DFT results

According to r2SCAN+D3(BJ), zinc incorporated on the calcium sublattice (ZnCa) in β-calcium nitride (1 of 18 replaced) has a calculated width of the largest electronic gap close to E_F of 1.282 eV and a calculated occupied-unoccupied gap of 1.282 eV. Experimentally, undoped Ca3N2 (α, anti-bixbyite, Ia-3) has a band gap of 1.55 eV.

At the MACE-MPA-0 (machine-learned potential) level, orthorhombic La2TiMn3B4 (lanthanum titanium manganese boride) in C222 shows a mean atomic volume of 14.3 Å³/atom.

At the optB88-vdW level, a neutral Rb interstitial in Rb2PdCl3I in Amm2 (28-atom cell, from the pure elements) (remark: doubtful: it includes the strain energy of another functional's geometry) shows a formation energy of -2.10 eV.

At the r2SCANh level, thallium incorporated on the silicon sublattice (TlSi) in trigonal InSiTe3 in P-31m (with 25% thallium) shows a calculated occupied-unoccupied gap of 0.000 eV.

According to PBEsol, a neutral cobalt vacancy (VCo) (next to 4 Ag, 4 Co and 4 Nb) in tetragonal intermetallic TiNbCo4Ag2 in P-4m2 (32-atom host supercell) has a mean radial displacement of the defect's first coordination shell (positive outward) of -0.003 Å and a maximum displacement of a host atom from its unrelaxed position of 0.036 Å.

At the r²SCAN level, a neutral palladium vacancy (VPd) (next to 3 Ag and 9 Pd) in rhombohedral intermetallic Pd4Ag in R-3m (35-atom host supercell) shows a DOS within ~0.4 eV of E_F of 1.339 states/eV per atom.

According to PBEsol, the (100) surface of tetragonal CsCuF3 (cesium copper fluoride) in P4/mbm (film thickness 6.4 Å) (remark: doubtful) has a surface energy γ of 0.23 J m-2.

At the HSE06 level, nitrogen incorporated on the selenium sublattice (NSe) (site 1 of 5) in a sheet of ordered Hf0.75Ti0.25S0.75Se1.25 (1 of 15 replaced) shows a calculated width of the largest electronic gap close to E_F of 1.162 eV and a calculated occupied-unoccupied gap of 0.000 eV.

According to r²SCAN, monoclinic Ca3PbGe2O8 in C2 (remark: doubtful) has an electron effective mass m* of 1.74 m₀.

According to r²SCAN, monoclinic Ba2CaSnTe4 (barium calcium tin telluride) in P2/m has a lattice parameter a of 8.246 Å, a unit-cell edge length b of 4.751 Å and a c of 8.261 Å.

At the r2SCAN+SOC level, a neutral gold vacancy (VAu) in hexagonal intermetallic MgScAu2 in P63/mmc (32-atom host supercell) shows a DOS within ~0.4 eV of E_F of 0.526 states/eV per atom.

At the HSE06 level, the (100) surface of tetragonal intermetallic WPt4Cu3 in I4/mmm (film thickness 3.9 Å) shows a calculated bandgap energy of 0.00 eV.

According to r2SCAN+rVV10, lead incorporated on the scandium sublattice (PbSc) in a sheet of scandium thiophosphate (1 of 6 replaced) has an E_vac − E_CBM of 6.29 eV.

According to HSE06, nitrogen incorporated on the carbon sublattice (NC) (next to 3 Hf and 3 Ti) in rhombohedral HfWTi2C4 (hafnium tungsten titanium carbide) in R-3m (1 of 16 replaced) (remark: doubtful: the cells may differ in a second way, such as a distortion that only some of them made, so their differences needn't come from the stated change) has a DOS within ~0.4 eV of E_F of 0.160 states/eV per atom.

At the HSE06 level, lead incorporated on the aluminum sublattice (PbAl) (site 4 of 4) in tetragonal Al3P2As in P-4m2 (1 of 24 replaced) shows a calculated width of the largest electronic gap close to E_F of 1.036 eV and a calculated occupied-unoccupied gap of 0.000 eV.

At the MS2 level, orthorhombic NbWC2 (niobium tungsten carbide) in Imm2 shows a DOS within ~0.4 eV of E_F of 0.511 states/eV per atom.

At the r²SCAN level, a neutral sulfur vacancy (VS) (site 3 of 5) in trigonal Ti2Pt3S5Se5 in P3m1 (45-site supercell, all Δμ = 0 relative to the elemental phases) (remark: doubtful: it includes the strain energy of another functional's geometry) shows a formation energy of 1.88 eV.

According to r²SCAN, a neutral In vacancy (next to 5 In) in BaZnIn6 in P4/mmm (32-atom cell) has a mean radial displacement of the defect's first coordination shell (positive outward) of -0.377 Å and a maximum displacement of a host atom from its unrelaxed position of 0.597 Å.

According to PBEsol, the (100) surface of BaCu2P2 in P4/nmm (6.3 Å film) has a work function Φ of 3.78 eV.

At the PBEsol level, Au substituting for Pd (site 1 of 2) in D024 TiPd3 in P63/mmc (2.78% Au) shows a DOS within ~0.4 eV of E_F of 0.541 states/eV per atom.

At the HISS level, a (100) film of In8Se (about 11 Å thick, with Fe for the outermost In) (remark: doubtful: this k-mesh is coarse for a metal) shows a work function Φ of 4.46 eV.

At the PBEsol+SOC level, tetragonal intermetallic MgEr2 in I4/mmm shows a net spin moment of 1.44 Bohr magnetons per atom.

At the r²SCAN level, Ga substituting for Be (site 2 of 2) in BeP2 in C2/c (1 in 8) shows a lattice parameter a of 10.12 Å, a unit-cell edge length b of 10.10 Å, a c of 7.980 Å, an average of the 4 shortest interatomic distances from the doping site of 2.317 Å and a lattice volume change on a per-atom basis of 2.382 %.

At the r²SCAN level, a neutral selenium vacancy (VSe) (site 1 of 3) in rhombohedral La8P3Se5 in R-3m (32-atom host supercell) shows a DOS within ~0.4 eV of E_F of 0.470 states/eV per atom.

According to vdW-DF2, monoclinic intermetallic NiAgCu2Al6 in Cm has a DOS within ~0.4 eV of E_F of 0.259 states/eV per atom.

At the r²SCAN level, the (10-10) surface of La3RhPt2Sn3 in P-62m (6.6 Å film) shows a work function Φ of 2.72 eV.

According to HSE06, cadmium incorporated on the mercury sublattice (CdHg) in monoclinic Hg2Mo2O7 (mercury molybdenum oxide) in P2/c (1 of 8 replaced) has a calculated width of the largest electronic gap close to E_F of 3.054 eV and a calculated occupied-unoccupied gap of 3.054 eV.

According to OFR2, tetragonal intermetallic HfZrBi in I4mm has a DOS within ~0.4 eV of E_F of 0.728 states/eV per atom.

According to r2SCAN+rVV10, Fr2NaFeCl6 in Fm-3m has a largest single-site spin moment (m_max) of 4.073 μ_B.

According to r²SCAN, a neutral nickel vacancy (VNi) (next to 1 Al, 3 La, 7 Ni and 1 Rh) in orthorhombic intermetallic La2RhNi8Al in Cmmm (36-atom host supercell) has a DOS within ~0.4 eV of E_F of 0.947 states/eV per atom.

According to MACE-MPA-0 (machine-learned potential), a neutral nickel-on-magnesium antisite defect (NiMg) in tetragonal MgNi4P2 (magnesium nickel phosphide) in P42/mnm (28-site supercell, all Δμ = 0 relative to the elemental phases) has a formation energy of 1.26 eV.

According to SG4, hafnium incorporated on the yttrium sublattice (HfY) (12-fold site) in cubic Y4O (yttrium oxide) in Pm-3m (1 of 32 replaced) (remark: doubtful: it includes the strain energy of another functional's geometry) has a ΔE_sub of 0.22 eV.